Calculated properties

BaVI₄ in #10 by r²SCAN+D3(BJ)+SOC → largest on-site spin moment 2.682 μ_B, max. abs. orbital moment on a single atom 0.016 μ_B